Computed values

formula, space group, method, remark, result
CsLiMgS2, C2/m, r²SCAN+rVV10, -, heat of formation -1.6 eV/atom
In, R-3m, r2SCAN meta-GGA, -, absorption cross section per unit volume of a small sphere in water from 400 to 700 nm 6.4 μm²/μm³; absorption cross section per unit volume of a small sphere in water from 700 to 1350 nm 2.3 μm²/μm³
K3SrPu2O9, Cm, r²SCAN+U, -, zz component of the Sr electric-field-gradient tensor in its principal axis system -2.79 ×10²¹ V/m²; Sr quadrupolar asymmetry parameter ηQ 0.00; magnitude of the Sr quadrupole coupling constant 20.6 MHz; max. NQR freq. (Sr) 3.43 MHz
TbYO2(O2), Cm, HSE06 hybrid DFT, 4f levels left out, calculated direct band gap 5.87 eV
Co3(AsO4)2·8H2O, C2/m, r²SCAN+U+rVV10, -, net magnetic moment μ 0.1 μB/atom
Na2TlYI6, R3, r²SCAN+rVV10, -, nearest-neighbour bond length d(Y–I) 3.03 Å; nearest-neighbour bond length d(Na–I) 3.14 Å; nearest-neighbour bond length d(Tl–I) 3.37 Å
Cs4Au3Tl, Pmm2, r2SCAN meta-GGA, -, mean atoms-in-molecules (AIM) charge on Cs 0.70 e; mean atoms-in-molecules (AIM) charge on Au -0.82 e; mean atoms-in-molecules (AIM) charge on Tl -0.33 e
CuGeF6, P2_1/c, r2SCAN meta-GGA, -, magnetic polarization J 0.13 T
BaCa2Ag3, P4/mmm, r2SCAN meta-GGA, -, wavelength of the reflectance dip 620 nm; minimum reflectance of the dip 46 %
BaCaWF7, P21/c, r²SCAN+U, -, mean atoms-in-molecules (AIM) charge on Ba 1.76 e; mean atoms-in-molecules (AIM) charge on Ca 1.69 e; mean atoms-in-molecules (AIM) charge on W 2.19 e; mean atoms-in-molecules (AIM) charge on F -0.81 e
AgMnF5, P-1, r²SCAN+U, -, heat of formation -2.2 eV/atom
Ba5Bi5O13, C2, r²SCAN shifted to the HSE06 gap, -, static refractive index n(0) 2.46; high-frequency dielectric constant ε∞ 6.07; index of refraction n for 589 nm light 2.52; Δn(λ → ∞) 0.115; Δn at 589 nm 0.271; photon energy at which the direct absorption coefficient reaches 1 μm⁻¹ 1.01 eV
C10H16Li4N2O10, P-1, r²SCAN+rVV10, -, E(VB) − E(VB−1) 0.01 eV
La3YSe4, Cmmm, r²SCAN+rVV10, -, nearest-neighbour bond length d(Y–Se) 2.91 Å; nearest-neighbour bond length d(La–Se) 3.00 Å
TlPaTiO5, C2/c, r2SCAN meta-GGA, -, calculated density 6.75 g/cc
ScNbRh2, P4/mmm, r2SCAN meta-GGA, -, ρ × λ (worst axis) 9.50 ×10⁻¹⁶ Ω m²
Tb3Cu4Ge4, Immm, r2SCAN meta-GGA, -, Fermi-level density of states 0.19 per eV per atom
Ag8Au2Zn3, P-1, r2SCAN meta-GGA, -, ρ × λ (worst axis) 13.5 ×10⁻¹⁶ Ω m²
ordered Ba0.5Ca0.5GaSi, P6_3/mmc, r2SCAN meta-GGA, -, ρ × λ (worst axis) 34.0 ×10⁻¹⁶ Ω m²
YIrAl4Si2, P4/mmm, r2SCAN meta-GGA, -, "spectral width of the hyperbolic regime 0.00 eV; mean ε2 over 800–2500 nm (interband only, no Drude term) 34"
Rb2MgZr2Se6, C2/m, r²SCAN+rVV10 shifted to the HSE06 gap, -, static refractive index n(0) 2.52; high-frequency dielectric constant ε∞ 6.36; index of refraction n for 589 nm light 2.92; Δn(λ → ∞) 0.284; Δn at 589 nm 0.584; photon energy at which the direct absorption coefficient reaches 1 μm⁻¹ 2.45 eV
Fe2IrAl, F-43m, r2SCAN meta-GGA, -, 450 nm reflectance 46 %; 550 nm reflectance 60 %; 633 nm reflectance 62 %; 650 nm reflectance 62 %
cubic PbMn7O12, -, r²SCAN+U, -, O 2p orbital occupancy per atom 5.0; centre of gravity of the occupied O 2p states with respect to the Fermi energy -4.17 eV
MnGa2Al6, P-62m, r2SCAN meta-GGA, -, absorption cross section per unit volume of a small sphere in water from 400 to 700 nm 5.1 μm²/μm³; absorption cross section per unit volume of a small sphere in water from 700 to 1350 nm 2.2 μm²/μm³